crystal & space group & case & method & remark & result \\
\hline
alpha-divanadium pentoxide & - & oxygen monovacancy (v_O), on the 4e position, fractional coordinates 0.25, 0.1, 0.49 & DD-RSH-CAM & further charges may be stable & (+2/+1) defect level above the top of the valence band 1.88 eV \\
orthorhombic Co6Hf5Mg & No. 71 & - & r2SCAN + spin-orbit coupling & - & magnetocrystalline anisotropy constant 0.12 MJ/m³; anisotropy energy E_ani 0.022 meV per magnetic atom \\
monoclinic K2Na3O6Os & No. 12 & - & r2SCAN meta-GGA & - & Os quadrupolar coupling constant C_Q (absolute value) 319 MHz; position of the highest-frequency peak in the osmium NQR spectrum 164 MHz \\
orthorhombic Au5GaMn & No. 63 & - & r2SCAN + spin-orbit coupling & - & Mn orbital moment for magnetization along the b axis -0.008 μ_B; orbital moment per Mn atom (M ∥ c) 0.005 μ_B \\